Simulation summary

harmonic transition-state theory on rev-vdW-DF2 gives *CH3C(C)C(CH)(CH3)O + *O → *CH3C(C)C(C)(CH3)O + *OH on Ru(0001) (remark: this method missed its lab check on barriers) a log10 of the forward rate constant in s⁻¹ at 200 °C, per site at unit coverages of -1.2, a log10 of the forward rate constant in s⁻¹ at 300 °C, per site at unit coverages of 1.4, a log10 of the forward rate constant in s⁻¹ at 400 °C, per site at unit coverages of 3.2 and a log10 kb (s⁻¹ per site, unit coverages) at 300 °C of 3.9.